[hybrid DFT (HSE06)] monoclinic RbFeRuCl₆ (#5): theoretical band gap = 1.00 eV
[DFT (r2SCAN)] trigonal LiCdScCl₆ (#163): nearest neighbours (Sc–Cl) = 2.50 Å, nearest neighbours (Cd–Cl) = 2.63 Å, nearest neighbours (Li–Cl) = 2.66 Å
[DFT (r2SCAN)] monoclinic Ag₂SiF₆ (#12): bulk over shear modulus = 4.43, longitudinal sound speed = 2.57 km/s, transverse sound speed = 1.07 km/s, mean sound speed = 1.21 km/s, Debye temperature = 153 K, minimum lattice thermal conductivity = 0.47 W/(m K)
[r2SCAN+rVV10] Sn4Bi (P21/c): states at the Fermi level = 0.48 per eV per atom
[r2SCAN+rVV10] rhombohedral Ba₄N₂ICl (#166): electrons per atom (filled shells, Cl 3p) = 5.7, band centre from the valence band top (filled shells, Cl 3p) = -4.83 eV
[DFT (r2SCAN)] La2S6O21 (P-1): bulk over shear modulus = 1.94, longitudinal sound speed = 4.45 km/s, transverse sound speed = 2.46 km/s, mean sound speed = 2.74 km/s, Debye temperature = 337 K, minimum lattice thermal conductivity = 0.89 W/(m K)
[r2SCAN shifted to the HSE06 gap] skutterudite Sn₃Ir₂S₃ (#148): theoretical onset above band gap = 0.15 eV, onset of direct absorption at 10 per μm = 2.22 eV, direct absorption at 589 nm = 5.8 per μm, efficiency of an ideal solar cell 0.5 μm thick by direct absorption = 28.2 %
[DFT (r2SCAN)] rhombohedral YAmN₂ (#166): interband ε2 (0.5 eV) = 18, interband ε2 (0.75 eV) = 14, interband ε2 (1 eV) = 9.9, interband ε2 (1.25 eV) = 7.9, interband ε2 (1.5 eV) = 6.2, interband ε2 (2 eV) = 5.1
[r2SCAN+U] monoclinic Na₂Cu₂B₁₂O₂₁ (#15): volume = 10.5 Å³/atom
[DFT (r2SCAN)] orthorhombic Y₆InAl₅ (#71): reflectance (450 nm) = 60 %, reflectance (550 nm) = 62 %, reflectance (633 nm) = 62 %, reflectance (650 nm) = 62 %
[DFT (r2SCAN)] tetragonal MnNi₅Te (#123): bulk modulus = 139 GPa
[DFT (r2SCAN)] Hf3Ni2Rh2As4 (Pm): electrons per atom (filled shells, Hf 5d) = 3.1, band centre from the Fermi level (filled shells, Hf 5d) = -3.05 eV, electrons per atom (filled shells, Ni 3d) = 8.9, band centre from the Fermi level (filled shells, Ni 3d) = -2.18 eV, electrons per atom (filled shells, Rh 4d) = 8.3, band centre from the Fermi level (filled shells, Rh 4d) = -2.82 eV